crystal & symmetry & theory & result & experimental value \\
\hline
CuF6Rb2Tl & Fm-3m & DFT-r2SCAN & volumetric mass density 5.37 g/cc; cohesive energy Ec 3.63 eV atom⁻¹ & - \\
FMgS2Y & P4/nmm & DFT-r2SCAN & magnetic moment per atom 0.0 Bohr magnetons per atom & - \\
B8Ce & R-3m & DFT-PBE & magnetic moment per atom 0.0 Bohr magnetons per atom & - \\
iodine(III) chloride (ICl3) & P-1 & r2SCAN+D4 & calculated VBM–CBM gap 1.8 eV & - \\
BaPtSb & P-6m2 & DFT-r2SCAN & E_form -1.1 eV atom⁻¹ & - \\
MnZn2 & Fd-3m & DFT-PBE & E_form 0.1 eV atom⁻¹ & - \\
strontium nitride fluoride (Sr2NF) & Fd-3m & DFT-HSE06 & calculated VBM–CBM gap 2.5 eV & - \\
MgCo6Si6 & P6/mmm & DFT-r2SCAN & volumetric mass density 6.01 g/cc; formation energy with respect to competing phases 108 meV per atom; cohesive energy Ec 4.80 eV atom⁻¹; density of states at the Fermi level 0.32 per eV per atom & - \\
namansilite (MnNaO6Si2) & - & r2SCAN+U & volumetric mass density 3.59 g/cc & density = 3.51 g/cm³ (clinopyroxene) \\
NbRhSb & P63mc & DFT-r2SCAN & Rh d-band centre (occupied states only) -3.82 eV & - \\
Ni4GaSi & P21/m & DFT-r2SCAN & E_form -0.4 eV atom⁻¹ & - \\
C15 titanium diberyllide & - & DFT-r2SCAN & magnetic moment per atom 0.4 Bohr magnetons per atom & - \\
N3OU5 & P3m1 & DFT-r2SCAN & E_form -1.5 eV atom⁻¹ & - \\
AlMnZr & P63/mmc & DFT-r2SCAN & E_form -0.4 eV atom⁻¹ & - \\
CmHf2Ta2C5 & C2/m & DFT-r2SCAN & compression modulus 242 GPa & - \\
NaCa2Al6 & I41/amd & DFT-r2SCAN & magnetic moment per atom 0.0 Bohr magnetons per atom & - \\
AuCl4In & C2/c & DFT-HSE06 & calculated VBM–CBM gap 2.8 eV & - \\
Ag2BaC4 & P4/mmm & r2SCAN+rVV10 & rigidity modulus 16.6 GPa; Young's modulus of elasticity 44 GPa & - \\
Cs6Fe2Cl7F5 & P4/mmm & r2SCAN+U+rVV10 & magnetic moment per atom 0.0 Bohr magnetons per atom & - \\
CrGaMgO4 & P-4m2 & r2SCAN+U & average volume per atom 10 A^3/atom & - \\
Ba7In2Ni & Imm2 & DFT-r2SCAN & calculated VBM–CBM gap 0.0 eV & - \\
cubic titania & Fm-3m & DFT-PBE & E_form -2.7 eV atom⁻¹ & TiO2 (phase not stated): formation enthalpy = -944.7 kJ/mol (298 K) \\
CsFeMnTe3 & C2221 & DFT-HSE06 & calculated minimum direct band gap 1.41 eV & - \\
BCsNa2O3 & Pmmn & DFT-r2SCAN & magnetic moment per atom 0.0 Bohr magnetons per atom & - \\